Calculated properties

## a-InGaZnO (In:Ga:Zn = 3:2:1), O atom (bonded to 1 In, 2 Ga and 1 Zn; 3.51 Å from the defect) at interstitial H (charge -1; as H on metal; nearest metals In at 1.8 Å, Ga at 2.5 Å, Zn at 2.7 Å, In at 3.0 Å and Ga at 3.1 Å)
DFT (r2SCAN) results
remark: not checked against measurements; a learned potential made the glass; usually not the lowest form at this charge; without the cell's charged background, about 0.2 eV higher per unit of positive charge; with the core hole its sign may differ
initial-state chemical shift of the O 1s binding energy from its mean in the defect-free film: 0.53 eV
defect-induced initial-state shift in the O 1s binding energy of the same atom: -0.39 eV

## the product complex of the gas-phase ligand exchange SiBr4 + AlI3 → SiBr3I + AlBrI2, singlet
ωB97X-D3(BJ) results
ΔS with respect to the free reactants at 298 K and 1 bar: -156.6 J/(mol K)
Hirshfeld partial charge summed over the first reactant's atoms: -0.04 e